Simulation summary

r²SCAN+rVV10 gives the reaction O-Ti(C5H5)(NMe2)2* + NH3 → O-Ti(C5H5)(NH2)(NMe2)* + HNMe2 (co-reactant's ligand exchange; following O-H* + TiCp(NMe2)3 → O-Ti(C5H5)(NMe2)2* + HNMe2; the grafted Ti is bonded to one O of the surface) on hydroxylated α-cristobalite SiO2(101) (single silanols, 4.9 OH/nm²) (A_cell = 1.63 nm²) a zero-point energy correction to the activation barrier from the adsorbed state of -0.02 eV, a zero-point correction to ETS − E(separated reactants) of 0.08 eV, a ZPE contribution to the adsorption energy of the intact reactant of 0.10 eV and a ΔZPVE from isolated reactants to isolated products of 0.03 eV.
PBEsol ΔSCF on r²SCAN+rVV10 geometries gives a surface Hf atom (bonded to 6 O, and to F of the adsorbate; 1.2 Å below the adsorbate-free surface's top heavy atom) beside intact adsorbed BF3 on pristine monoclinic HfO2(001) (at a coverage of 0.95/nm²) (remark: its lab check passed, but had no case like this; the surface is metastable, as it has a lower form; partly dissociated, with a bond stretched by over 18%; its calibration, in a metal, may not carry over; at best metastable, as a reacted form is lower; a bond of the surface opens; less sure for a transition metal in a compound) a binding energy Eb of the hafnium 4f7/2 level with respect to the vacuum level of the surface without adsorbates (calibrated to one measured line) of 21.93 eV.
HSE predicts that Sc on Hf's site next to a vacancy of O in HfZrO4 (space group Pc) (polar orthorhombic phase, Hf and Zr in alternate (001) planes, charge 0, spin 1/2, on the O site with 2 Hf and 1 Zr at a mean 2.11 Å, about C1 symmetry, nucleus: O with 1 Hf at 2.03 Å, 1 Zr at 2.13 Å and 1 Sc at 2.14 Å, 3.15 Å from the atom with the most spin) has a principal component of A(¹⁷O) with the smallest absolute value of -9.32 MHz, a principal component of A(¹⁷O) with the second-largest magnitude of -9.47 MHz, a ¹⁷O A-tensor eigenvalue of largest magnitude of -17.8 MHz and a core-polarization contribution to the ¹⁷O isotropic hyperfine coupling constant of 1.95 MHz.
PBEsol on HSE06 geometries predicts that the (Ag_Si + H_i) complex in c-Si (q = 0, S = 1, approx. C3v) (remark: not fully relaxed) has a sum of Ag atomic spin populations of 0.22 electrons, a sum of H atomic spin populations of 0.03 electrons and a sum of Si atomic spin populations of 1.75 electrons.
rev-vdW-DF2 gives the reaction AlH2(MeCp)* → AlH(MeCp)* + H* on Al-terminated D023-ZrAl3(110) (remark: this method puts whole depositions too far uphill) a ΔE_rxn (species adsorbed separately) of 0.22 eV.
rev-vdW-DF2 predicts that the reaction Si2Cl6* → SiCl2SiCl3* + Cl* on Si-terminated tetragonal MoSi2(112) precovered with 16.9 Si per nm² (1.24 nm² cell) (remark: this method missed its lab check on clean surfaces' barriers; the layer has a lower arrangement that the search missed; the surface itself rearranges; counts from the reactant's rearranged layer; DFT didn't follow the whole path; the clean surface's value is doubtful) has a coverage-induced shift of the transition-state energy from its clean-surface value, both relative to the gas phase of -0.17 eV.
r²SCAN with a full core hole predicts that an O atom (neighbours In at 2.18 Å (which has 5 O), In at 2.26 Å (6 O), In at 2.28 Å (6 O), In at 2.32 Å (5 O); 2.53 Å from the defect) at an O vacancy (charge +2; the missing O was bonded to 4 In; nearest metals In at 2.3 Å, In at 2.4 Å, In at 2.6 Å, In at 2.7 Å and Ga at 3.3 Å) in amorphous multicomponent oxide with In, Ga and Zn cations in a mole ratio of 3:2:1 (remark: such values missed their lab check; a learned potential made the glass; the structure isn't a minimum in HSE06) has an O K-edge XANES onset shift (same atom, with defect minus without) of -0.15 eV and a change in oxygen K-edge X-ray absorption centroid energy from that of the same atom without the defect of 0.05 eV.
RPBE//rev-vdW-DF2 predicts that CH3O(ads) on Rh(100) (slab cell with a surface area of 1.16 nm²) has an integral formation energy per adsorbate at 8.6 nm⁻² coverage, vs. CH4(g), H2O(g) and H2(g) of 1.92 eV and an integral formation energy per adsorbate at 10.3 nm⁻² coverage, vs. CH4(g), H2O(g) and H2(g) of 2.25 eV.
rev-vdW-DF2 predicts that the reaction Si2H6* → 2 SiH3* on Si-terminated CoSi2(111) precovered with 0.7 iPr-dad per nm² (1.49 nm² cell, iPr-dad: 1,4-diisopropyl-1,4-diazabutadiene) has a Si–Si distance at the transition state (breaking bond) of 2.59 Å, a modulus of the imaginary harmonic frequency of the transition structure on a rigid slab of 170 1/cm, a Q_ads^TS (Bader, net) of -0.05 e and a ΔE_ZPE‡ for the forward reaction of -0.03 eV.
optB88-vdW//rev-vdW-DF2 gives the reaction Mo(CH2CHCH2)Cp(CO)2* → Mo(CH2CHCH)Cp(CO)2* + H* on Mo(110) precovered with 4.6 O per nm² (slab cell with a surface area of 1.75 nm²) (remark: the same calculation in rev-vdW-DF2 missed its lab check on clean surfaces' barriers; any barrier to entering the layer is left out) a transition-state energy relative to the gas-phase reactant of -3.93 eV.
r²SCAN predicts that a freestanding 1.61 nm (10-10) film of tantalum silicide TaSi2 (space group P6222, hexagonal) (23 atomic layers, symmetric Si termination, as-cut d12 = 0.66 Å to the subsurface Si layer) has a relaxed interlayer spacing d_1,2 (layers numbered from the top) of 0.531 Å, a relaxed interlayer spacing d_2,3 (layers numbered from the top) of 0.662 Å and a relaxed interlayer spacing d_3,4 (layers numbered from the top) of 0.685 Å.
LAK on r²SCAN geometries predicts that a Zn atom (bonded to 4 O at 1.93 to 2.07 Å) in amorphous In-Zn oxide (In:Zn = 2:1) (defect-free, quenched sample 3) (remark: such values missed their lab check; a learned potential made the glass) has a C_Q(⁶⁷Zn) of 26.9 MHz.
r²SCAN+rVV10 predicts that the reaction O-H* + Ti(NMe2)4 → O-Ti(NMe2)3* + HNMe2 (first ligand exchange) on hydroxylated monoclinic ZrO2(001), with 7.5 bridging OH per nm² (A_cell = 1.07 nm²) (remark: this method missed its lab check on barriers; no saddle was found; the barrier from the intact adsorbed state is unknown) has a barrier height relative to the starting point of the path of 0.00 eV.
PBE0-D3(BJ)/SMD//B3LYP-D4 with no outer waters gives the electrode reaction [TiCl(OH)4]⁻ + H2O + H⁺ + e⁻ ⇄ [TiCl(OH)3(H2O)2]⁻ (aqueous) (remark: the same calculation in ωB97M-V/SMD missed its lab check; the method's mean absolute error on like measurements is 0.38 V) a standard reduction potential on the SHE scale of -0.75 V.
LAK on r²SCAN geometries gives an O atom (bonded to 1 In and 2 Zn; 3.82 Å from the defect) at an O vacancy holding two H (charge +2; as one H on metal and a hydroxyl; the missing O was bonded to 3 In and 1 Zn; nearest metals Zn at 1.8 Å, In at 2.2 Å, In at 2.3 Å, In at 2.8 Å and In at 3.0 Å) in amorphous In-Zn mixed oxide with a molar In-to-Zn ratio of 1:1 (remark: such values missed their lab check; a learned potential made the glass) a ¹⁷O quadrupole coupling constant (C_Q) of 3.05 MHz.
r²SCAN ΔSCF predicts that an added Al atom (bonded to 2 O at 1.71 to 1.84 Å and 2 N at 1.90 to 1.91 Å; 1.0 Å outside the electrode's outer plane) at Al on Ti's site (1.0 Å outside the electrode's outer plane) in a stack of TiN(001)/m-ZrO2(010)/TiN(001) stack with 5.5 extra O atoms per nm² (remark: atoms' shifts narrowly missed their lab check; one small model of the interface; atoms move off their sites; the oxide's binding energies are probably too high) has an Al 2p XPS peak position in binding energy (EF = 0, calibrated to one measured peak) of 73.83 eV.